| compound | space group | case | functional | remark | result |
|---|---|---|---|---|---|
| additional rhodium atom in the amorphous GeS<sub>2</sub> matrix | - | defect charge +1, ensemble average over cells | HSE06 on r2SCAN geometries | not checked against measurements; a learned potential made the glass; the guest binds to a flaw of the glass in some cells; the glass settles at the lowest site, which raises the barrier | barrier to diffuse 10 Å from its lowest-energy site 2.29 eV |
| vapor-phase conversion of BBr<sub>3</sub> and TiCl<sub>4</sub> into BBr<sub>2</sub>Cl and TiBrCl<sub>3</sub> by exchange of ligands | - | - | ωB97X-D3(BJ) | - | new B–Cl bond length in the first product 1.73 Å; B-Cl Mayer BO (bond formed, product 1) 1.36; Hirshfeld charge of B in the first product 0.11 e; r(Ti–Br) for the bond formed in the second product 2.30 Å; Ti–Br Mayer bond order in the second product (new bond) 1.21; charge on the titanium centre in the second product by Hirshfeld partitioning 0.39 e |
| wurtzite aluminum nitride | P6<sub>3</sub>mc | Y<sub>Al</sub>–N<sub>i</sub> complex, charge -1, atom: Y with 6 N at 2.18 to 2.83 Å, part of the defect | r2SCAN ΔSCF | such values missed their lab check, which had only other elements | Y 3d core-level shift with respect to Y_Al in the 0 charge state -1.29 eV; Y 3d initial-state CLS vs. Y_Al (q = 0) -1.23 eV; final-state screening term in ΔE<sub>B</sub>(Y 3d) relative to Y_Al(q = 0) -0.06 eV |
| divanadium nitride | P-31m | Mg<sub>V</sub> defect, chemical-potential range limited by precipitation of the pure elements or by vacancies forming spontaneously, without other compounds as competing phases | RPBE on r2SCAN geometries | not checked against measurements | solution energy of Mg under V-rich conditions, relative to bulk Mg 1.60 eV; solution energy of Mg under N-rich conditions, relative to bulk Mg 0.32 eV |
| hydroxylated α-cristobalite SiO<sub>2</sub>(101) (single silanols, 4.9 OH/nm²) | - | band of the Si-O stretch of OH bonded to Si (mixed with the motion of the slab's own bonds; one mode per cell) at the reacting site after the step O-HfCl3* + H2Se → O-HfCl2(SeH)* + HCl (earlier: HfCl4 binds at O-H and loses Cl as HCl), slab model with a cell area of 1.6 nm² | DFT-PBEsol | not checked against measurements; the product may have lower forms | per-cell infrared absorption intensity for light polarized normal to the surface 43 km/mol |
| a-InGaZnO<sub>4</sub> (cooling rate 3 K/ps) | - | O atom (bonded to 2 Ga and 1 Zn; 3.03 Å from the defect) at an O vacancy with one H 2.3 Å away (charge -1; as H on metal; the missing O was bonded to 2 In and 1 Ga; the metals nearest to the vacant site are Ga at 1.4 Å, In at 1.8 Å, In at 2.2 Å, Ga at 3.3 Å and Zn at 3.5 Å) | HSE06 on r2SCAN geometries | such values missed their lab check; a learned potential made the glass; metals trap two of the electrons, and in HSE06 such forms are almost never as stable as charge +1 | ¹⁷O quadrupolar coupling constant C_Q 5.56 MHz |
| monoclinic ZrO2 | P21/c | Sc on Zr's site | DFT-HSE06 | less sure for a partly filled d or f shell; the host's gap may be too narrow; not checked against measurements | (+1/−1) defect level above the top of the valence band 1.02 eV; (+1/−1) defect level below the bottom of the conduction band 4.26 eV |
| amorphous 5:1:6 indium-gallium-zinc oxide | - | Zn atom (bonded to 4 O; 3.09 Å from the defect) at an O vacancy (charge +2; the missing O was bonded to 2 In and 2 Zn; nearest metals Zn at 2.1 Å, In at 2.2 Å, In at 2.6 Å, Zn at 2.8 Å and Zn at 3.1 Å) | DFT-r2SCAN | such values missed their lab check; a learned potential made the glass | zinc-67 quadrupolar coupling C_Q 12.7 MHz; asymmetry parameter of the nuclear quadrupole interaction 0.69 |